Simulation summary

Q: What does BEEF-vdW on rescaled rev-vdW-DF2 geometries give for Cu in place of one Si atom 0.6 Å below the Co/Si-terminated CoSi(100) surface (remark: the same calculation in rev-vdW-DF2 missed its lab check on pure metals)?
A: The segregation energy (from the like site 4.4 Å deep, negative if this site is favored) is -0.17 eV.

Task: estimate the PBEsol on r2SCAN geometries result for Ta replacing Au at the peak of the γ-surface path for a 1/6[11-2] displacement on (111) in Au (Fm-3m) (remark: not checked against measurements).
Answer: segregation energy (on the site nearest the fault plane, negative if bound) 0.125 eV and segregation energy (on the lowest site near the fault, negative if bound) 0.007 eV

Task: estimate the PBEsol on rescaled r2SCAN geometries (VASP) result for interstitial Li at the antiphase boundary on (110) in GaAs (F-43m) (after sliding sideways from the ideal structure, charge +1) (remark: not checked against measurements).
Answer: segregation energy (on the lowest site in the fault, negative if bound) 0.038 eV and segregation energy (on the lowest site near the fault, negative if bound) -0.014 eV

Q: What does r²SCAN give for Li on Ru's site at the coherent twin boundary on (10-12) in Ru (P63/mmc) (remark: not checked against measurements; the reference site may not be converged)?
A: The segregation energy (on the tighter site in the fault plane, negative if bound) is -0.569 eV.